DFT results

- alpha-AsRh2, neutral As_Rh, 24-atom supercell: DFT-r2SCAN mean outward shift of the defect site's first shell of neighbours 0.132 Å, largest shift of a host atom 0.132 Å
- MgO, neutral V_Mg, 54-atom supercell: r2SCAN+rVV10 mean outward shift of the defect site's first shell of neighbours 0.104 Å, largest shift of a host atom 0.104 Å
- Co3Ge2SiTi3 [P3, no. 143], neutral Si_Ge (next to 6 Co and 3 Ti), 27-atom supercell: DFT-PBEsol mean outward shift of the defect site's first shell of neighbours -0.041 Å, largest shift of a host atom 0.050 Å
- C2GeSi [P3m1, no. 156], neutral V_C (next to 1 Ge and 3 Si), biaxially strained by -1% in the (0001) plane, cell of 32 atoms: DFT-PBEsol mean outward shift of the defect site's first shell of neighbours 0.039 Å, largest shift of a host atom 0.147 Å
- FeLi2NiO4 [I-4m2, no. 119], neutral Ni_Fe, 32-atom supercell: DFT-PBEsol mean outward shift of the defect site's first shell of neighbours 0.026 Å, largest shift of a host atom 0.045 Å
- Mo3S4Se4W [Pm, no. 6], neutral V_Se (site 4 of 4), 24-atom supercell: rev-vdW-DF2 mean outward shift of the defect site's first shell of neighbours -0.061 Å, largest shift of a host atom 0.089 Å
- AuCsSe [Cmcm, no. 63], neutral V_Au, 24-atom supercell: DFT-PBEsol mean outward shift of the defect site's first shell of neighbours 0.117 Å, largest shift of a host atom 0.354 Å
- GaIn2P3 [I-4m2, no. 119], neutral Ga_P (next to 2 Ga and 2 In), 30-atom supercell, -1% in-plane biaxial strain, (001)-oriented in the ordered crystal's frame: DFT-PBEsol mean outward shift of the defect site's first shell of neighbours 0.044 Å, largest shift of a host atom 0.225 Å